We ran r2SCAN+D3(BJ) on a 2D sheet of SnPt2S6 in P-31m, no. 162 (1 layer) and found that its cleaving energy is 0.31 J m-2.
When a 2D sheet of In4Te2SeS in Cm, no. 8 (1 layer) is calculated with PET-MAD-S 1.6+D3(BJ) (machine-learned potential), the cleaving energy is 0.31 J m-2.
When a sheet of ZrPI in P3m1 (1 layer) is calculated with LDA, the cleaving energy is 0.31 J m-2.
When a sheet of CdGeSe3 in R3m (1 layer) is calculated with rVV10, the cleaving energy is 0.57 J m-2.
We ran PET-MAD-S 1.6+D3(BJ) (machine-learned potential) on a 2D sheet of ordered GaTe0.5Se0.5 in R3m, no. 160 (1 layer) and found that its cleaving energy is 0.30 J m-2.
When a 2D sheet of ordered GaSe0.5S0.5 in R3m, no. 160 (2 layers) is calculated with MACE-MPA-0+D3(BJ) (machine-learned potential), the cleaving energy is 0.33 J m-2.
We ran PET-OMAD-S+D3(BJ) (machine-learned potential) on a 2D sheet of HfZrS2Se2 in Cm, no. 8 (1 layer) and found that its cleaving energy is 0.70 J m-2.
We ran LDA on a sheet of Bi2Te2Se in R3m (2 layers) and found that its cleaving energy is 0.34 J m-2.
We ran rev-vdW-DF2 on a 2D sheet of SnGeSSe in Pmc2_1, no. 26 (1 layer) and found that its cleaving energy is 0.53 J m-2.
When a 2D sheet of VS2 in P-3m1, no. 164 (1 layer) is calculated with PBE+D3(BJ), the cleaving energy is 0.64 J m-2.
When a 2D sheet of YBiI6 in R3, no. 146 (2 layers) is calculated with LDA, the cleaving energy is 0.13 J m-2.
When a 2D sheet of BiSbSeTe2 in P2/m, no. 10 (1 layer) is calculated with PET-OMat-S+D3(BJ) (machine-learned potential), the cleaving energy is 0.39 J m-2.